DFT results

compound & system & functional & remark & stable charge state at the Ge VBM [e] & stable charge state at the Ge CBM [e] \\
\hline
nitrogen substituting for germanium with added hydrogen close to the interface between GeO$_2$ and Ge(001) & 4.0 Å on the germanium side of interface no. 1 & TASK & one site in one model; shallow levels aren't counted & 0.00 & -2 \\
germanium vacancy close to the Ge(001)/HfO$_2$ interface & in Ge, 7.5 Å from interface 1 (upper Ge(001) face in contact with HfO$_2$), site coordinated by 4 Ge & HISS & one site in one model; shallow levels aren't counted; a nearby site is lower; a lower state of another sort isn't counted & 0.00 & -3 \\